Calculated properties

a (11-20)-oriented Sc2In2S surface (R-3m, No. 166) (8.7 Å thick layer) was studied in r2SCAN+SOC, where its γ_surf equals 0.91 J m-2. The (110) surface of CsVCl6 (F-43m) (14.2 Å film) was studied in PBEsol, where its theoretical direct gap Eg,dir equals 0.896 eV. The (100) surface of CeRu2P2 (I4/mmm) (4.0 Å film) was studied in HSE06, where its electron work function equals 4.22 eV. Within r2SCAN+SOC, a (100)-oriented CdSn2Te3 surface (I4/mmm, No. 139) (8.8 Å thick layer) is found to have a theoretical direct gap Eg,dir of 0.418 eV.